Calculated properties

DFT-PBEsol gives Sr3P4 [Fdd2] (uniaxial ε_[001] = +4.5%, ε⊥ = 0) a ⟨dNN⟩ of 2.588 Å, a shortest P–neighbor distance in the first coordination shell of 2.243 Å and a longest P–X distance (X = first-shell neighbor) of 2.300 Å.
DFT (LDA) predicts that ordered Sn0.25Si0.25Ge0.5 [R3m] ((0001) in-plane biaxial strain of +1.6%, no out-of-plane cell relaxation) has a ⟨dNN⟩ of 2.478 Å, a shortest Ge–neighbor distance in the first coordination shell of 2.387 Å and a longest Ge–X distance (X = first-shell neighbor) of 2.641 Å.
DFT-PBEsol predicts that BaSrTi2O6 [P4/mmm] (on the lattice of BaSrZr2O6) has a ⟨dNN⟩ of 2.231 Å and an average Ti-site bond length (6 nearest neighbors) of 2.076 Å.
DFT-PBE predicts that TiZrGe4O12 [C2] (strained +3.6% in shear between [001] and [010]) has a ⟨dNN⟩ of 1.792 Å and a longest Ge–X distance (X = first-shell neighbor) of 1.807 Å.
DFT-PBEsol gives Pd2GeSi [Pmn21] (+1.5% uniaxial strain along [001], other dimensions held) a ⟨dNN⟩ of 2.469 Å, a shortest Si–neighbor distance in the first coordination shell of 2.432 Å and a longest Si–X distance (X = first-shell neighbor) of 2.864 Å.
DFT-PBEsol gives CSi3 [P3m1] (uniaxial ε_[0001] = +2.4%, ε⊥ = 0) a ⟨dNN⟩ of 2.038 Å, a shortest Si–neighbor distance in the first coordination shell of 1.934 Å and a longest Si–X distance (X = first-shell neighbor) of 2.394 Å.
DFT-PBEsol gives a sheet of MoNbSe4 (-1.6% equibiaxial in-plane strain) a ⟨dNN⟩ of 2.531 Å, a vertical distance between the top and bottom atoms of 3.437 Å, a shortest Mo–neighbor distance in the first coordination shell of 2.522 Å and a longest Mo–X distance (X = first-shell neighbor) of 2.532 Å.
DFT (r2SCAN) gives Al3Ga2PSb4 [R3m] ((0001) in-plane biaxial strain of +2%, no out-of-plane cell relaxation) a ⟨dNN⟩ of 2.604 Å, a shortest Ga–neighbor distance in the first coordination shell of 2.664 Å and a longest Ga–X distance (X = first-shell neighbor) of 2.670 Å.
DFT-PBEsol predicts that LiAgCl2 [R-3m] (uniaxial ε_[0001] = +1%, ε⊥ = 0) has a ⟨dNN⟩ of 2.620 Å, a shortest Ag–neighbor distance in the first coordination shell of 2.728 Å and a longest Ag–X distance (X = first-shell neighbor) of 2.728 Å.
DFT (r2SCAN) gives Pt2Hf2S7Se [Cm] (in the Hf2Sn2S7Se lattice) a ⟨dNN⟩ of 2.459 Å and an average Pt-site bond length (6 nearest neighbors) of 2.455 Å.
DFT-PBEsol predicts that InAsO4 [P3121] (on the lattice of GaAsO4) has a ⟨dNN⟩ of 1.766 Å and an average In-site bond length (4 nearest neighbors) of 2.060 Å.
DFT-PBEsol predicts that Fe5Mn5B4Si2 [Cm] ((001) in-plane biaxial strain of -3%, no out-of-plane cell relaxation) has a ⟨dNN⟩ of 2.061 Å, a shortest Fe–neighbor distance in the first coordination shell of 2.062 Å and a longest Fe–X distance (X = first-shell neighbor) of 2.488 Å.
DFT-PBE predicts that Fe3O5 [Amm2] (strained +1.5% in shear between [010] and [100]) has a ⟨dNN⟩ of 1.882 Å, a shortest O–neighbor distance in the first coordination shell of 1.822 Å and a longest O–X distance (X = first-shell neighbor) of 2.115 Å.
DFT-PBE predicts that MnRuCo2Sn2 [P-3m1] (on the lattice of MnRuCo2Ge2) has a ⟨dNN⟩ of 2.485 Å and an average Sn-site bond length (11 nearest neighbors) of 2.628 Å.
DFT-PBE gives AlGaIn2O6 [R3] ((0001) in-plane biaxial strain of +2.4%, no out-of-plane cell relaxation) a ⟨dNN⟩ of 2.003 Å, a shortest Ga–neighbor distance in the first coordination shell of 1.991 Å and a longest Ga–X distance (X = first-shell neighbor) of 2.195 Å.
DFT-PBE predicts that NbTi2N3 [P-3m1] ((0001) in-plane biaxial strain of +2.4%, no out-of-plane cell relaxation) has a ⟨dNN⟩ of 2.173 Å, a shortest N–neighbor distance in the first coordination shell of 2.156 Å and a longest N–X distance (X = first-shell neighbor) of 2.232 Å.
DFT-PBEsol gives anatase-type zirconium oxide ((001) in-plane biaxial strain of +2%, no out-of-plane cell relaxation) a ⟨dNN⟩ of 2.104 Å, a shortest Zr–neighbor distance in the first coordination shell of 2.104 Å and a longest Zr–X distance (X = first-shell neighbor) of 2.151 Å.
DFT-PBE predicts that Ta2AgLiO6 [R3] ((0001) in-plane biaxial strain of -3%, no out-of-plane cell relaxation) has a ⟨dNN⟩ of 1.985 Å, a shortest Ta–neighbor distance in the first coordination shell of 1.937 Å and a longest Ta–X distance (X = first-shell neighbor) of 2.045 Å.
DFT-PBE gives Ni4MnCu3 [I4/mmm] (+1.5% biaxial strain in the (001) plane, other dimensions held) a ⟨dNN⟩ of 2.542 Å, a shortest Mn–neighbor distance in the first coordination shell of 2.542 Å and a longest Mn–X distance (X = first-shell neighbor) of 2.602 Å.
DFT-PBEsol gives Pt2PdNiGe4 [Pm] (-4.5% uniaxial strain along [001], other dimensions held) a ⟨dNN⟩ of 2.419 Å, a shortest Ge–neighbor distance in the first coordination shell of 2.387 Å and a longest Ge–X distance (X = first-shell neighbor) of 2.856 Å.
DFT-PBE predicts that GaAlNP [Pmm2] (+1% uniaxial strain along [100], other dimensions held) has a ⟨dNN⟩ of 2.093 Å, a shortest N–neighbor distance in the first coordination shell of 1.988 Å and a longest N–X distance (X = first-shell neighbor) of 2.098 Å.
r²SCAN+D3(BJ) gives SnSSe [Cm] (+2% biaxial strain in the (001) plane, other dimensions held) a ⟨dNN⟩ of 2.623 Å, a shortest S–neighbor distance in the first coordination shell of 2.575 Å and a longest S–X distance (X = first-shell neighbor) of 2.628 Å.
DFT-PBEsol gives a sheet of BiMnSbSe4 a ⟨dNN⟩ of 2.743 Å, a vertical distance between the top and bottom atoms of 9.926 Å, a unit cell dimension a of 3.982 Å and an average Se-site bond length (first coordination sphere) of 2.791 Å.
DFT-PBE gives SnTiPb2O6 [P4/mmm] (in the Ba2TiSnO6 lattice) a ⟨dNN⟩ of 2.186 Å and an average Pb-site bond length (12 nearest neighbors) of 2.908 Å.